Calculated properties

amorphous InGaZnO$_{4}$ with a low mass density of 5.24 g cm⁻³, O atom (bonded to 2 Ga and 1 Zn; 2.96 Å from the defect) at an O vacancy holding one H (charge -1; as H on metal; the missing O was bonded to 1 In, 1 Ga and 1 Zn; nearest metals Zn at 1.6 Å, Ga at 2.1 Å, In at 2.7 Å, In at 3.6 Å and In at 3.7 Å) by LAK on r2SCAN geometries (remark: such values missed their lab check; a learned potential made the glass; metals trap two of the electrons, and in HSE06 such forms are almost never as stable as charge +1; includes a lasting rearrangement of the glass) => quadrupole coupling C_Q of ¹⁷O 5.33 MHz